SnCsSb in P6<sub>3</sub>mc, #186
functional: HSE12s
computed direct band gap: 0.560 eV

MgCd2Se3 in P-3m1
functional: HSEsol
computed direct band gap: 1.574 eV

Cs<sub>2</sub>SCl<sub>4</sub>Br<sub>2</sub> in I4/mmm, #139, (101) face, 11.9 Å thick film
functional: DFT-PBEsol
computed direct band gap: 2.095 eV

ZnO in I4/m, #87
functional: vdW-DF2
computed direct band gap: 1.027 eV
experiment: ZnO (P63mc): band gap 3.35 eV (300 K)

Hg<sub>4</sub>CdSe<sub>3</sub>Te<sub>2</sub> in Imm2, #44, (100) face, 6.7 Å thick film
functional: hybrid DFT (HSE06)
computed direct band gap: 1.243 eV

Cd<sub>2</sub>Rb<sub>2</sub>OSe<sub>2</sub> in C2/m, #12, (010) face, 10.6 Å thick film
functional: hybrid DFT (HSE06)
computed direct band gap: 2.430 eV

AgLaCaSe<sub>3</sub> in P2<sub>1</sub>/m, #11, (001) face, 17.9 Å thick film
functional: OFR2
computed direct band gap: 1.130 eV

Tl5BiSe4 in C2/m, (110) surface, 8.3 Å film
functional: LAK
computed direct band gap: 2.012 eV